According to DFT (r2SCAN), Co2Ni3As2 (space group Ibam) has an average atomic basin volume of cobalt from Bader analysis of 10.4 Å^3, an average atomic basin volume of nickel from Bader analysis of 10.6 Å^3 and an average atomic basin volume of arsenic from Bader analysis of 14.3 Å^3.

At the DFT (r2SCAN) level, Zr2TiNi4As4 (space group Pm) shows a 11 component of the elastic stiffness tensor in Voigt notation of 224 GPa, a 12 component of the elastic stiffness tensor in Voigt notation of 99.5 GPa, a 13 component of the elastic stiffness tensor in Voigt notation of 93.8 GPa, a 22 component of the elastic stiffness tensor in Voigt notation of 231 GPa, a 23 component of the elastic stiffness tensor in Voigt notation of 106 GPa and a 33 component of the elastic stiffness tensor in Voigt notation of 267 GPa.